{"compound": "third intermediate in the aqueous cleavage of the Si-N bond of SiF3-NHSiH3 (a cluster model of silicon nitride) by water (helped by NH4⁺)", "system": "3 further explicit waters, etchant at 1 mol/L, associative path; at this point: adduct", "method": "ωB97M-V/SMD//B3LYP-D4", "Si–N(leaving group) Wiberg bond index": 0.44, "intrinsic atomic orbital partial charge on the central silicon atom [e]": 2.00, "net atomic charge of the leaving N from IAO population analysis [e]": -0.94, "Wiberg bond order of the new Si–O bond": 0.74}
{"compound": "fourth intermediate in the aqueous cleavage of the Si-N bond of Si(NH2)3-NHSi(CH3)3 (a cluster model of SiCN) by water (helped by H3PO4)", "system": "3 further explicit waters, etchant at 1 mol/L, associative path; at this point: adduct", "method": "ωB97M-V/SMD//B3LYP-D4", "Si–N(leaving group) Wiberg bond index": 0.71, "intrinsic atomic orbital partial charge on the central silicon atom [e]": 1.72, "net atomic charge of the leaving N from IAO population analysis [e]": -1.18}
{"compound": "fourth transition state in the aqueous cleavage of the Si-N bond of SiH(NH2)2-NHSiH3 (a cluster model of hydrogen-rich nitride or polysilazane) by water (helped by H3PO4)", "system": "3 further explicit waters, etchant at 1 mol/L, associative path; at this point: H transfer", "method": "ωB97M-V/SMD//B3LYP-D4", "Si–N(leaving group) Wiberg bond index": 0.63, "intrinsic atomic orbital partial charge on the central silicon atom [e]": 1.49, "net atomic charge of the leaving N from IAO population analysis [e]": -1.15}
{"compound": "ninth transition state in the aqueous cleavage of the Si-N bond of Si(NH2)3-NHSi(OH)3 (a cluster model of silicon nitride) by water (helped by H3PO4)", "system": "3 further explicit waters, etchant at 1 mol/L, associative path; at this point: H transfer", "method": "ωB97M-V/SMD//B3LYP-D4", "Si–N(leaving group) Wiberg bond index": 0.44, "intrinsic atomic orbital partial charge on the central silicon atom [e]": 1.75, "net atomic charge of the leaving N from IAO population analysis [e]": -0.96}
{"compound": "second transition state in the aqueous cleavage of the Si-N bond of Si(NHSiH3)2(NH2)-NHSiH3 (a cluster model of silicon nitride) by F⁻", "system": "3 further explicit waters, etchant at 1 mol/L, associative path; at this point: H transfer", "method": "ωB97M-V/SMD//B3LYP-D4", "Si–N(leaving group) Wiberg bond index": 0.47, "intrinsic atomic orbital partial charge on the central silicon atom [e]": 1.74, "net atomic charge of the leaving N from IAO population analysis [e]": -1.02}
{"compound": "the first transition state in the aqueous cleavage of the Si-N bond of Si(NHSiH3)2(OH)-NHSiH3 (a cluster model of silicon nitride) by H3PO4 with H3O⁺", "system": "3 further explicit waters, etchant at 1 mol/L, its parts already together, associative path; at this point: Si-O forms", "method": "ωB97M-V/SMD//B3LYP-D4", "Si–N(leaving group) Wiberg bond index": 0.81, "intrinsic atomic orbital partial charge on the central silicon atom [e]": 1.78, "net atomic charge of the leaving N from IAO population analysis [e]": -1.16, "Si-O WBO (bond being formed)": 0.14}
{"compound": "Si(NHSiH3)3-NH2 (silicon nitride cluster model) + H3PO4 in water at the first intermediate of Si-N cleavage", "system": "3 further explicit waters, etchant at 1 mol/L, associative path; at this point: adduct", "method": "ωB97M-V/SMD//B3LYP-D4", "Si–N(leaving group) Wiberg bond index": 0.41, "intrinsic atomic orbital partial charge on the central silicon atom [e]": 1.70, "net atomic charge of the leaving N from IAO population analysis [e]": -0.76, "Wiberg bond order of the new Si–O bond": 0.46}
{"compound": "fourth transition state in the aqueous cleavage of the Si-N bond of Si(NH2)F2-NHSiH3 (a cluster model of silicon nitride) by HF", "system": "3 further explicit waters, etchant at 1 mol/L, associative path; at this point: Si-N breaks", "method": "ωB97M-V/SMD//B3LYP-D4", "Si–N(leaving group) Wiberg bond index": 0.05, "intrinsic atomic orbital partial charge on the central silicon atom [e]": 2.00, "net atomic charge of the leaving N from IAO population analysis [e]": -1.02}